## initially clean, siloxane-capped alpha-quartz SiO2(0001) after adsorption of 3.5 × 10¹⁴ HCl molecules/cm², reaction HCl(g) → HCl(surface, split or whole), 1.44 nm² cell
r²SCAN+rVV10 results
remark: not checked against measurements; a rebuilt layer, which a real surface needn't reach
mean ΔE_rxn from 2.8 nm⁻² up to this coverage: -0.75 eV

## β-Ga2O3 (space group C2/m, #12), Be_Ga–Zr_Ga complex, charge +1, spin 1/2, on the Ga site with 4 O at a mean 1.84 Å and the Ga site with 6 O at a mean 2.00 Å, about C1 symmetry, nucleus: Zr with 6 O at 2.02 to 2.16 Å, part of the defect, 4.69 Å from the atom with the most spin
DD-PBE0 on HSE06 geometries results
remark: the isotropic part lacks core polarization
⁹¹Zr anisotropic hyperfine coupling constant b (A∥ = a + 2b): -0.07 MHz

## monoclinic HfO2 (space group P21/c), Ca on Hf's site next to a vacancy of O, on the O site with 3 Hf neighbours at a mean 2.08 Å, net spin 0 μB at charge +2 and 1 μB at charge +1, in a metastable form at charge +1
HISS results
remark: one charge is never the lowest (negative U); such values missed their lab check
relaxation energy in charge state +2, from the equilibrium geometry of charge state +1: 1.28 eV
Huang–Rhys factor on the q = +2 potential energy surface, starting from the q = +1 structure: 42
effective phonon energy ħΩ in charge state +2, along the +2/+1 configuration coordinate: 26 meV
relaxation energy in charge state +1, from the equilibrium geometry of charge state +2: 1.24 eV
Huang–Rhys factor on the q = +1 potential energy surface, starting from the q = +2 structure: 40
effective phonon energy ħΩ in charge state +1, along the +2/+1 configuration coordinate: 26 meV

## β-Si3N4, Ge_Si–Ge_Si complex, charge -1, spin 1/2, about C1 symmetry, nucleus: N with 2 Si at 1.66 to 1.69 Å and 1 Ge at 1.93 Å, 1.93 Å from the atom with the most spin
DD-PBE0 on HSE06 geometries results
remark: this charge is never the stable one
¹⁴N isotropic hyperfine coupling constant: 90.0 MHz
¹⁴N anisotropic hyperfine constant b (A∥ = a + 2b): 7.32 MHz
quadrupolar coupling constant CQ for nitrogen-14: -1.86 MHz
net spin within the atom's Voronoi cell: 0.168 electrons

## H-terminated 4H-SiC(000-1) (one H per top C atom) after adsorption of 6.1 HCl per nm², reaction HCl(g) → HCl(surface, split or whole), 0.98 nm² cell
r²SCAN+rVV10 results
remark: this method missed its lab check on metals; a rebuilt layer, which a real surface needn't reach; on the hexagonally stacked one of this polytype's two terraces
average reaction energy from zero to this coverage: -0.67 eV
mean ΔE_rxn from 4.1 nm⁻² up to this coverage: -0.66 eV

## SiH4 adsorbate on a CoSi(100) slab with Co/Si termination and 1.9 preadsorbed C5H5 per nm², 1.56 nm² cell
rev-vdW-DF2 results
shortest Si–Co bond length between adsorbate and surface: 2.31 Å
shortest H–Co bond length between adsorbate and surface: 1.51 Å
maximum Si-H bond length within the adsorbate: 1.85 Å

## a-In–Ga–Zn–O with cation ratio In:Ga:Zn = 3:2:1, O atom (bonded to 1 In, 1 Ga and 1 Zn; 2.43 Å from the defect) at an O vacancy holding one H (charge -1; as H on metal; the missing O was bonded to 2 In, 1 Ga and 1 Zn; nearest metals Zn at 1.8 Å, Ga at 2.0 Å, In at 2.2 Å, In at 2.6 Å and In at 3.3 Å)
LAK on r²SCAN geometries results
remark: such values missed their lab check; a learned potential made the glass; it may ionize in a larger cell; metals trap two of the electrons, and in HSE06 such forms are almost never as stable as charge +1; includes a lasting rearrangement of the glass
C_Q (e²qQ/h) of ¹⁷O: 3.43 MHz

## the reaction WBr5* → WBr4* + Br* on Si-terminated tetragonal WSi2(112) precovered with 4.8 CH3 per nm², 1.24 nm² cell
rev-vdW-DF2 results
remark: the surface itself rearranges; the layer rearranges into a higher form than its reference, and a lower one may exist
r(W···Br) of the scissile bond in the transition structure: 3.00 Å
rigid-slab imaginary frequency at the first-order saddle point, given as a positive number: 41 1/cm
Bader charge on the adsorbate in the transition state (net): -1.29 e
change in forward activation energy on including zero-point energy: -0.01 eV

## CH2CNH* → CH2CN* + H* on Al/Cu-terminated η2-CuAl(001) (axes b < c < a)
harmonic transition-state theory on rev-vdW-DF2 results
remark: this method missed its lab check on barriers
log₁₀ of the forward rate constant kf (s⁻¹) at 200 °C: -1.0
log₁₀ of the forward rate constant kf (s⁻¹) at 300 °C: 1.5
log₁₀ of the forward rate constant kf (s⁻¹) at 400 °C: 3.3
log10 kb (s⁻¹ per site, unit coverages) at 300 °C: 2.7
log10 of the reactive uptake coefficient per gas-surface collision at T = 300 °C: 0.0

## amorphous In-Zn oxide (In:Zn = 5:1), O atom (neighbours Zn at 1.99 Å (which has 4 O), In at 2.09 Å (6 O), In at 2.18 Å (5 O), In at 2.41 Å (6 O); 2.6 Å from the defect) at interstitial H (charge -1; as H on metal; nearest metals In at 1.9 Å, In at 2.0 Å, In at 2.9 Å, In at 3.1 Å and In at 3.3 Å)
r²SCAN ΔSCF results
remark: not checked against measurements; a learned potential made the glass; usually not the lowest form at this charge; includes a lasting rearrangement of the glass; without the cell's charged background, about 0.2 eV higher per unit of positive charge
O 1s core-level binding energy shift relative to the O average in the defect-free film: -0.26 eV

## HfSiO4 (space group I41/amd), Ti on Hf's site next to a vacancy of Si, charge -1, spin 1/2, about C2v symmetry
r²SCAN on HSE06 geometries results
total net spin on hafnium atoms: -0.02 electrons
total net spin on oxygen atoms: 1.02 electrons
total net spin on silicon atoms: 0.00 electrons
total net spin on titanium atoms: 0.00 electrons

## COOH(a) → CO(a) + OH(a) at the Al-terminated NiAl(100) surface
RPBE//rev-vdW-DF2 results
ETS − EIS, with the adsorbed reactant as initial state: 0.81 eV

## the reaction Rh(CH2CHCH2)(CO)2* → Rh(CH2CHCH)(CO)2* + H* on Al/Rh-terminated RhAl(110) precovered with 15.8 Rh per nm², 1.01 nm² cell
harmonic transition-state theory on RPBE//rev-vdW-DF2 results
remark: it may split as it lands; may be too fast, as any rise to the separated fragments isn't counted
log₁₀ of the forward rate constant kf (s⁻¹) at 200 °C: 9.3
log₁₀ of the forward rate constant kf (s⁻¹) at 300 °C: 9.9
log₁₀ of the forward rate constant kf (s⁻¹) at 400 °C: 10.4

## monoclinic ZrO2 (space group P2_1/c, #14), Ge_Zr–Y_Zr complex, charge 0, spin 1/2, about C1 symmetry, nucleus: Zr with 7 O at 2.02 to 2.36 Å, 2.12 Å from the atom with the most spin
DD-PBE0 on HSE06 geometries results
remark: a lower, rearranged state exists; the isotropic part is numerically unsure by about 3 MHz; the isotropic part lacks core polarization
⁹¹Zr Fermi contact term A_iso: 13.2 MHz

## TeO(OH)2(H2O)2 + C6H6O2 = Te(C6H4O2)(OH)2(H2O) + 2 H2O (aqueous), ligand, in any protonation state: catecholate
ωB97M-V/SMD//B3LYP-D4 with 12 explicit outer waters results
remark: not checked against measurements, and ωB97M-V/SMD's mean absolute error on binding constants is 2.5 log units
log K at 25 °C: -0.3
standard free energy of reaction (ΔG°_r, 25 °C): 2.0 kJ mol⁻¹

## LaLuO3 perovskite, (111) film at 0% biaxial strain, space group Pnma, pseudocubic axes a ≤ b ≤ c
PBEsol results
remark: not checked against measurements
lattice parameter a: 4.116 Å
unit cell parameter b: 4.116 Å
lattice constant c: 4.159 Å
V/Z: 70.47 Å³
avg. ∠M–X–M (X = anion linking MX₆ octahedra): 142.5 deg
maximum deviation of the cell angles from 90°: 0.6 deg

## lone Ag ad-atom on Rh(111)
PBEsol results
remark: the same calculation in r2SCAN+rVV10 missed its lab check on barriers
adatom migration barrier for hopping in the most favorable direction: 0.092 eV

## decomposition of surface-bound C2H2 to surface-bound CHC and hydrogen adatom on Ir(100)
harmonic transition-state theory on r²SCAN+rVV10//rev-vdW-DF2 results
remark: the same calculation in rev-vdW-DF2 missed its lab check on barriers
log₁₀ of the forward rate constant kf (s⁻¹) at 200 °C: 4.7
log₁₀ of the forward rate constant kf (s⁻¹) at 300 °C: 6.3
log₁₀ of the forward rate constant kf (s⁻¹) at 400 °C: 7.3
log10 kb (s⁻¹ per site, unit coverages) at 300 °C: 5.8
log10 of the reactive uptake coefficient per gas-surface collision at T = 300 °C: 0.0

## Si (space group Fd-3m, #227), Mo on Si's site at the Lomer edge dislocation, Burgers vector 1/2⟨110⟩, line along ⟨110⟩, glide plane (001), core structure: 5/7 ring, one defect per 15.4 Å of line
HSE06 on r²SCAN geometries results
remark: not checked against measurements; the crystal between the cell's cores is strongly sheared
equilibrium charge state q at the dislocation core for EF = E_VBM + Eg/2: 0.00 e
most stable charge state in the bulk with the Fermi level at mid-gap: 0.00 e
Fermi level above the bulk VBM at which the defect in the bulk changes between charge states 0 and -1: 1.12 eV

## peracetic-acid-mediated oxidation of the Si-Si bond of Si(OH)3-Si(SiH3)(GeH3)2 (cluster model for SiGe) in water, 3 further explicit waters, etchant at 1 mol/L, multistep oxidation
ωB97M-V/SMD//B3LYP-D4 results
remark: this method missed its lab check
ΔG‡ at 25 °C (maximum rise in G from the reactants or any prior minimum): 70.6 kJ mol⁻¹
log10 of the Eyring rate constant per bond (s⁻¹) at 25 °C and 1 M etchant: 0.4
base-10 logarithm of the second-order rate constant per bond in L/(mol·s) from the Eyring equation at 25 °C and infinite dilution: 0.4

## sulfur-doped R3m InGaZnO4 with a dopant concentration of 1.4×10²¹ cm⁻³ (2.78% of the oxygen sites), crystal with Ga and Zn in separate layers, periodic array of neutral dopants, site beside 1 Ga and 3 Zn, at the undoped r2SCAN lattice, site symmetry m, no spin-orbit coupling
TASK on r²SCAN geometries results
remark: not checked against measurements; another form is close in energy, and other methods may prefer it
scattering potential of the dopant for conduction electrons (product of cell volume and r.m.s. matrix element, wave vector change 0.73 Å⁻¹, 1.51 eV from the band edge): 22 eV Å³

## gas-phase protolysis Ni(CH2CHCH2)Cp + (CH3)2NNH2 → Ni(CH3N(CH3)NH)Cp + CH3CHCH2
transition-state theory with Eckart tunneling on r²SCAN-D4//ωB97X-D3(BJ) results
remark: the same calculation in ωB97M-V missed its lab check on rates
log10 of the bimolecular rate constant in cm³/(molecule·s) at 100 °C (high-pressure limit): -23.0
log10 of the bimolecular rate constant in cm³/(molecule·s) at 200 °C (high-pressure limit): -21.6
log10 of the bimolecular rate constant in cm³/(molecule·s) at 300 °C (high-pressure limit): -20.6
log10 of the bimolecular rate constant in cm³/(molecule·s) at 400 °C (high-pressure limit): -19.9

## amorphous TaC with one Ta atom replaced by Bi, mean over sites
RPBE on r²SCAN geometries results
remark: not checked against measurements; a learned potential made the glass; some hops don't start from their lowest state; some hops differ from the host atom's; sites were chosen for an easy hop of the host's atom
vacancy binding energy, Eb, with a neighbouring Ta vacancy (positive if attractive): 0.91 eV

## zincblende InP, H_i, charge 0, spin 1/2, about C3v symmetry, nucleus: In with 4 P at 2.54 to 2.57 Å and 1 H at 2.77 Å, 4.22 Å from the atom with the most spin, mean of 3 alike
PBEsol on HSE06 geometries results
remark: this charge is never the stable one; the isotropic part lacks core polarization
isotropic hyperfine coupling constant a_iso for ¹¹⁵In: 198 MHz
¹¹⁵In dipolar hyperfine coupling T (A∥ = A_iso + 2T): 4.56 MHz